{"compound": "bare, unpassivated (110) GaAs", "system": "Ga atom (in C2H6Ga; bonded to 2 C, and to As of the surface) of reacted GaMe3 (split into C2H6Ga (on As) and CH3 (on Ga)), θ = 0.74 nm⁻²", "method": "r²SCAN ΔSCF on r²SCAN+rVV10 geometries", "remark": "its lab check passed, but had no case like this; its calibration, in a metal, may not carry over; other products may be lower", "binding energy Eb of the gallium 2p3/2 level with respect to the vacuum level of the surface without adsorbates (calibrated to one measured line) [eV]": 1122.40}
{"compound": "the transition state of the gas-phase ligand exchange CoCp(CO)2 + AlH3 → CoH(CO)2 + AlH2Cp", "system": "singlet path, step 2 of 2", "method": "ωB97X-D3(BJ)", "magnitude of ν_imag [cm-1]": 263, "length of the additional Co-Al bond between the two reactants [angstrom]": 2.46, "MBO(Co–Al) for the additional bond between reactants 1 and 2": 0.34, "Hirshfeld charge of the first reactant fragment [e]": 0.05}
{"compound": "free pair of neutral beryllium and nitrogen atoms", "system": "state: lowest found, energy reference: free atoms", "method": "scalar-relativistic CCSD(T)", "remark": "not checked against measurements", "potential energy of interaction with the atoms 1.2 Å apart [eV]": 0.511, "potential energy of interaction with the atoms 1.3 Å apart [eV]": -0.417}
{"compound": "4H-silicon carbide", "space_group": "P6_3mc", "system": "Nb_C center, 4H phase, k site of the C sublattice, net charge +1, with off-center relaxation of Nb", "method": "HSE06", "remark": "from a small supercell, whose images affect the defect strongly", "on-site force constant of Nb along the softest direction [eV/Å²]": 19.9, "on-site force constant of Nb along the intermediate principal axis [eV/Å²]": 30.6, "Nb self-force constant along the stiffest principal axis [eV/Å²]": 38.8}
{"compound": "dissociative ionization of gaseous WF5(NH2) into WF4(NH2) + F⁺ + 2 e⁻ by electron impact", "method": "ωB97M-V//ωB97X-D3(BJ)", "remark": "not checked against measurements", "thermodynamic threshold (T = 0 K) [eV]": 21.70}
{"compound": "amorphous HfO2 with 6.7 OH/nm²", "system": "reaction Hf(NMe2)4 → HfC8H24N4(H)* (in which the surface's O-H bond parts, with what it took from the surface in brackets; Hf(NMe2)4 = tetrakis(dimethylamido)hafnium) at a full inhibitor layer of trichloro(propyl)silane (bound by Si(nPr)Cl3 + H* → SiC3H7Cl2* + HCl; 2.5 per nm²), A = 1.19 nm² per cell", "method": "optB88-vdW//r²SCAN+rVV10", "remark": "not checked against measurements; one patch of a glass that a learned potential made", "apparent activation energy relative to the separated reactants [eV]": -0.68, "Ea from the adsorbed state [eV]": 0.49, "shift of the transition-state energy by the inhibitor, inhibited less uninhibited surface, each at its best site [eV]": 1.59, "E(adsorbed products) − E(separated reactants) [eV]": -0.98}
{"compound": "clean Si(001)-2×1", "system": "band of the bend of SiH bonded to two Cl and Si (the lower in wavenumber of 2 such; one mode per cell) at the reacting site after the step SiH2Cl2(g) → SiHCl2* + H* (at the two atoms of one dimer (bare Si and bare Si)), 2.4 nm² cell", "method": "r²SCAN+rVV10", "remark": "not checked against measurements; this method's intensities are noisy on Si and Ge, and weak ones by twofold or more; the product may have lower forms", "IIR per cell (E ⊥ surface) [km/mol]": 75}
{"compound": "the reaction SiHOC(CH3)(CHC(CH3)(O))* → acac* + SiH* on Ru(10-15)", "system": "acac: acetylacetonate", "method": "optB88-vdW//rev-vdW-DF2", "remark": "the same calculation in rev-vdW-DF2 missed its lab check; a bond is so stretched that an adsorbate may be little more than its pieces; the saddle has no imaginary mode on a rigid slab; a lower path, on which other bonds change too, may exist; the barrier may be far too high, as the path may not begin at the reactant's lowest pose; the saddle is mainly another motion than the bond's breaking", "energy barrier for the surface reaction from the adsorbed initial state [eV]": 1.13}
{"compound": "amorphous In-Zn oxide (In:Zn = 5:1)", "system": "In atom (bonded to 6 O; 3.35 Å from the defect) at an O vacancy holding one H (charge +1; as H on metal; the missing O was bonded to 4 In; nearest metals In at 2.2 Å, In at 2.3 Å, In at 2.5 Å, In at 2.7 Å and Zn at 2.9 Å)", "method": "LAK on r²SCAN geometries", "remark": "such values missed their lab check, which had only other elements; a learned potential made the glass", "¹¹⁵In NQCC (C_Q) [MHz]": 173}
{"compound": "amorphous Al2O3 with 7.2 OH per nm²", "system": "band of the bend of OH bonded to three Al (the higher in wavenumber of 2 such; one mode per cell), 1.1 nm² cell", "method": "r²SCAN+rVV10", "remark": "such values missed their lab check in r2SCAN+rVV10; one small patch, and a learned potential made the glass", "harmonic frequency ω [cm-1]": 1409, "ω_harm (D in place of H) [cm-1]": 1016}
{"compound": "surface reaction AlH(CH3)2Cl_ads → AlH(CH3)Cl_ads + CH3_ads at the Al/Sc-terminated (111) surface of Al3Sc", "method": "harmonic transition-state theory on r²SCAN+rVV10//rev-vdW-DF2", "remark": "the same calculation in rev-vdW-DF2 missed its lab check on barriers", "log10 kf(200 °C) in s⁻¹": 2.1, "log10 kf(300 °C) in s⁻¹": 3.9, "log10 kf(400 °C) in s⁻¹": 5.1, "log10 of the backward rate constant in site⁻¹ s⁻¹ at 300 °C and unit coverages": 4.1}
{"compound": "hydroxylated rutile SnO2(110) with 4.7 terminal and 4.7 bridging OH groups per nm²", "system": "reaction OH* + MeSO3H → O3SMe* + H2O (surface group's replacement), A = 1.29 nm² per surface cell", "method": "rev-vdW-DF2//r²SCAN+rVV10", "remark": "not checked against measurements; sensitive to the slab's thickness", "energy barrier measured from an intermediate [eV]": 0.58, "TS energy vs. separated reactants [eV]": -0.25, "Eb,rev referenced to the adsorbed products [eV]": 0.81, "ΔE‡_overall, largest rise from any state to a subsequent one, desorption step included [eV]": 0.58}